formula & symmetry & case & functional & result \\
\hline
O$_8$TiV$_2$Zr & P1, no. 1 & - & DFT-PBEsol & net magnetization 0.17 μB per atom \\
Cu$_2$Lu$_2$S$_3$Se$_3$Sr$_2$ & Cm, no. 8 & +3% [010] uniaxial strain & DFT-HSE06 & calculated electronic band gap 2.16 eV \\